| Compound | Symmetry | Case | Theory | Remark | Result |
|---|---|---|---|---|---|
| clean (110)-oriented InP surface | - | surface In atom (bonded to 3 P, and to N of the adsorbate; 0.2 Å below the adsorbate-free surface's top heavy atom; one of 2 alike) beside reacted Sn(NMe2)4 (split into C6H18N3Sn (on In) and C2H6N (on P)), adsorbate coverage of 0.68 per nm² | r2SCAN on r2SCAN+rVV10 geometries | other products may be lower | ground-state q_Bader(In) 1.05 e; Bader charge of In with the core hole (hole charge included) 1.21 e |
| clean bixbyite In₂O₃(111) surface | - | surface In atom (bonded to 5 O, and to O of the adsorbate; 1.2 Å below the adsorbate-free surface's top heavy atom; one of 2 alike) beside intact adsorbed hexafluoroacetylacetone (enol), adsorbate coverage of 0.56 per nm² | r2SCAN on r2SCAN+rVV10 geometries | - | ground-state q_Bader(In) 1.95 e; Bader charge of In with the core hole (hole charge included) 2.37 e |
| an extra In atom in amorphous LaAlO3 | - | charge +3, mean over cells' lowest sites | r²SCAN | a learned potential made the glass | net Bader charge of In 1.90 e; total magnetic moment 0.0 Bohr magnetons |
| interstitial In in amorphous La₂Si₂O₇ | - | charge state +1, averaged over the lowest-energy site in each cell | r²SCAN | a learned potential made the glass | net Bader charge of In 0.82 e; total magnetic moment 0.0 Bohr magnetons |
| IrO₂ | P4₂/mnm | vacancy-mediated indium diffusion, Ir-site substitutional–vacancy pair, vacancy also on the Ir site | r²SCAN | - | QTAIM (Bader) net atomic charge of In at the saddle point 2.05 e; m_In at the TS 0 Bohr magnetons; relaxation volume at the saddle point 10.0 Å³; minimum In-O distance at the transition state 2.06 Å |
| clean (110)-oriented In₀.₅Ga₀.₅As surface | - | surface In atom (bonded to 3 As, and to N of the adsorbate; 0.4 Å below the adsorbate-free surface's top heavy atom) beside intact adsorbed SiMe3(NMe2), adsorbate coverage of 0.69 per nm² | r2SCAN on r2SCAN+rVV10 geometries | the alloy is an ordered stand-in | ground-state q_Bader(In) 0.88 e; Bader charge of In with the core hole (hole charge included) 0.98 e |
| interstitial In in amorphous Ni₅₀Ta₅₀ | - | relaxation started from the biggest holes in the network, averaged over sites | r²SCAN | a learned potential made the glass | net atomic charge of In at its resting site from Bader analysis -0.15 e; Bader atomic volume of In in the relaxed resting position 17.6 Å³; In magnetic moment at the energy minimum 0 Bohr magnetons; nearest-neighbor distance of In in the relaxed structure 2.50 Å |
| V₂N | P-31m | indium interstitial migration | r²SCAN | - | QTAIM charge of In in the ground-state configuration -0.78 e; μ(In) in the lowest-energy state 0 Bohr magnetons; defect-induced volume change upon relaxation, lowest-energy state 24.0 Å³; shortest In-V distance in the lowest-energy state 2.37 Å |
| In atom occupying an Zr site in amorphous Ru₅₀Zr₅₀ | - | mean value over the sites sampled | r²SCAN | a learned potential made the glass | net Bader charge of In 0.12 e; VB(In) 19.0 Å³; μ(In) 0 Bohr magnetons; separation of the indium atom from its closest neighbor 2.75 Å |